With DFT (r2SCAN), we obtain for an O atom (bonded to 2 In and 2 Ga; 3.03 Å from the defect) at an O vacancy (charge +2; the missing O was bonded to 1 In and 2 Ga; nearest metals Ga at 2.1 Å, In at 2.4 Å, Ga at 2.6 Å, In at 3.3 Å and In at 3.3 Å) in amorphous indium-gallium oxide (2:1 In:Ga) (remark: such values missed their lab check; a learned potential made the glass) a ¹⁷O QCC (C_Q) of 2.00 MHz and an EFG tensor asymmetry of 0.24.
With r2SCAN on HSE06 geometries, we obtain for Ti on Si's site in diamond cubic Si in Fd-3m (charge -1, spin 1/2, about D2d symmetry, nucleus: Ti with 4 Si at 2.50 Å, part of the defect and with the most spin) (remark: sensitive to the k-mesh) a ∫(ρ↑ − ρ↓) dV over the atom's Voronoi cell of 0.593 electrons.
With transition-state theory on optB88-vdW//r2SCAN+rVV10, we obtain for the reaction [C4H9O3P]H* + Hf(NEtMe)4 → [C4H9O3P]Hf(NEtMe)3* + HNEtMe (Hf(NEtMe)4 = tetrakis(ethylmethylamido)hafnium) at a full inhibitor layer of butylphosphonic acid (bound by BuPO3H2 + OH* → PC4H10O3* + H2O; 3.4 per nm²), less one molecule per cell, on amorphous SiO2 surface bearing 4.1 OH groups per nm² (in-plane cell area 1.45 nm², pressure of the gas 10 Pa) (remark: not checked against measurements; a chelated product may be lower; an upper limit; one patch of a glass that a learned potential made; the slab has a lower form; with estimated vibrations) a log10 of the net rate per site in s⁻¹ at 150 °C, for this reaction in the absence of competing ones of 4.1, a log10 of the net rate per site in s⁻¹ at 250 °C, for this reaction in the absence of competing ones of 4.1 and a log10 of the net rate per site in s⁻¹ at 350 °C, for this reaction in the absence of competing ones of 4.0.
With r2SCAN (VASP), we obtain for palladium on an aluminum site at a coherent twin boundary (CTB) on (111) in aluminum in Fm-3m, #225 (remark: not checked against measurements) a segregation energy at the site closest to the fault plane (negative = bound) of 0.008 eV and a ΔE_seg (most favorable site near the fault, negative = segregation favored) of -0.019 eV.
With PBE0-D3(BJ)//ωB97X-D3(BJ), we obtain for the electron-induced ion-pair dissociation of gaseous TiCl4(CO) into CO⁺ and TiCl4⁻ (remark: not checked against measurements) a thermochemical threshold at 0 K of 11.18 eV.
With ωB97M-V/SMD//B3LYP-D4 with no outer waters, we obtain for the aqueous equilibrium [Ga(C2H3O2)(H2O)5]²⁺ + C2H3O2⁻ ⇌ [Ga(C2H3O2)2(H2O)4]⁺ + H2O (ligand, in any protonation state: acetate) (remark: this method missed its lab check; the method's mean absolute error on like measurements is 8.1 log units) a log stability constant (log₁₀ K) at 25 °C of 11.8 and a ΔrG⦵(25 °C) of -67.3 kJ/mol.
With LAK on r2SCAN geometries, we obtain for an H atom (neighbours Zn at 1.73 Å (which has 3 O), In at 1.90 Å (4 O); nearest O at 2.63 and 2.94 Å) at an O vacancy holding one H (charge +1; as H on metal; the missing O was bonded to 1 In, 1 Ga and 1 Zn; nearest metals In at 2.1 Å, Zn at 2.4 Å, Ga at 3.3 Å, In at 3.5 Å and Zn at 3.7 Å) in low-density amorphous structure of InGaZnO4 at 5.24 grams per cubic centimetre (remark: such values missed their lab check, which had only other elements; a learned potential made the glass; includes a lasting rearrangement of the glass) a ²H NMR quadrupolar coupling parameter C_Q of 0.051 MHz and an EFG tensor asymmetry of 0.46.
Calculations on the (5,2) stacking fault on (0001) in silicon carbide in P63mc, #186 (polytype 4H, Zhdanov numbers along the outward normal of the Si face, one fault per 48 Å) with TASK on r2SCAN geometries (remark: not checked against measurements) yield a calculated band-gap shrinkage of 0.623 eV, a ΔE_VBM (E_VBM minus that of the perfect crystal) of 0.032 eV and a conduction band minimum relative to that of the pristine bulk of -0.592 eV.
Calculations on the gas-phase ion-pair formation e⁻ + AlCl(NMe2)2 → Al(NMe2)2⁺ + Cl⁻ + e⁻ with B2GP-PLYP-D3(BJ)//ωB97X-D3(BJ) (remark: not checked against measurements) yield a thermochemical threshold at 0 K of 7.91 eV.
With scalar-relativistic r2SCAN, we obtain for the Na–Ni pair (neutral atoms, isolated) (spin treatment: unrestricted, state: lowest found) a ⟨S²⟩ value at R = 0.15 Å of 0.76, a ⟨S²⟩ value at R = 0.2 Å of 0.76, a ⟨S²⟩ value at R = 0.25 Å of 0.76, a ⟨S²⟩ value at R = 0.3 Å of 0.75, a ⟨S²⟩ value at R = 0.35 Å of 0.76 and a ⟨S²⟩ value at R = 0.4 Å of 0.76.
Calculations on a shorted capacitor of tetragonal (P4mm) PbZr0.5Ti0.5O3 (001) between SrO-ended SrNbO3(001) electrodes (17 cation planes thick, ending in (Zr,Ti)O2, ordered alloy, cubic perovskite SrNbO3 strained to fit the film, abrupt single-domain model, at the interface that the polarization points toward) with r2SCAN+rVV10 (remark: not checked against measurements) yield a number of contacts from film Ti to electrode O, normalized by interface area of 3.1 per nm², a minimum distance between Ti in the film and O in the electrode of 1.92 Å, an interatomic distance averaged over Ti(film)···O(electrode) contacts of 1.92 Å, a number of contacts from film Zr to electrode O, normalized by interface area of 3.1 per nm², a minimum distance between Zr in the film and O in the electrode of 2.05 Å and an interatomic distance averaged over Zr(film)···O(electrode) contacts of 2.05 Å.
With rev-vdW-DF2, we obtain for the surface step MoCl4* + Si* ⟶ MoCl3* + SiCl* on Mo3Si(110) terminated by Si (remark: this method puts whole depositions too far uphill) an energy change of the surface reaction, each species adsorbed on its own of -0.32 eV.
Calculations on HfO2 in the monoclinic P21/c phase, Sc substituting on 6.25% of cation sites and F on 3.12% of anion sites (σ = 0, single SQS configuration, Hf30Sc2O62F2) with r2SCAN+rVV10 (remark: not checked against measurements) yield a bulk modulus (Voigt–Reuss–Hill average) of 196 GPa and a shear modulus G (VRH) of 102 GPa.
With HSE06 + Boltzmann transport with a constant mean free path, we obtain for monoclinic LaPt2Ge2 in P21/c, #14 (crystal structure from r²SCAN, cell edges b, c, a in order of increasing length) (remark: the same calculation in r2SCAN missed its lab check; so anisotropic that a polycrystal's value can lie far from the mean) a nH(295 K) from the magnitude of the mean Hall coefficient of 9.71 ×10²² cm⁻³ and a Hall mobility μH at 295 K per nanometer of mean free path of 0.300 cm²/Vs.
With HISS, we obtain for the nitrogen–hydrogen complex (N_O–H_i) in monoclinic hafnium oxide in P21/c, #14 (O site type: 3 × Hf at mean 2.08 Å, spin polarization 1 μB at q = +3 and 0 μB at q = +2, metastable minimum used for q = +2) (remark: one charge is never the lowest (negative U); it has rearranged away from the named sites; the pair isn't bound at some charges; such values missed their lab check) a full width at half maximum of the emission band at 0 K for electron capture at charge +3 of 0.47 eV.
With harmonic transition-state theory on optB88-vdW//rev-vdW-DF2, we obtain for the surface reaction CH2CC* → CH2* + C2* on the N termination of ε-phase TaN(10-11) (remark: the same calculation in rev-vdW-DF2 missed its lab check on barriers) a 200 °C forward rate constant, log10(k/s⁻¹) of -1.0, a 300 °C forward rate constant, log10(k/s⁻¹) of 1.6, a 400 °C forward rate constant, log10(k/s⁻¹) of 3.3 and a log10(k_rev/s⁻¹) at 300 °C, per site at unit coverages of 0.5.